Calculated properties

## manganese(II) bromide (MnBr2) [P-3m1]
r2SCAN+U+rVV10 results
formation energy: -1.3 eV atom⁻¹
expt.: formation enthalpy = -92 kcal/mol (298 K, from Mn(s) and liquid Br2, evaluated from literature data)

## Cd7Rb3 [Cmmm]
r²SCAN results
formation energy: -0.1 eV atom⁻¹